CdPbSTe (space group No. 160) / PET-OMAD-S (machine-learned potential) / bulk modulus K: 20 GPa
MgTaPtAu (space group P4mm), 3 + 3 superlattice / MACE-MPA-0 (machine-learned potential) / bulk modulus K: 137 GPa